formula & case & method & remark & distance from the film's outermost cations to the electrode's first plane [Å] & buckling of the electrode's first plane [Å] & Bader charge of the nearer half of the electrode [e/nm²] \\
\hline
short-circuited Ru(0001)/HfO$_{2}$(111)/Ru(0001) capacitor with a polar Pca2_1 film & 6 cation planes thick, hcp Ru strained to fit the film, abrupt single-domain model, polarization counted from cubic fluorite, with 1 O removed for each outermost cation at its top interface, polarized away from the top interface, at the interface that the polarization points away from & r2SCAN+rVV10 & not checked against measurements & 2.36 & 0.19 & -5.36 \\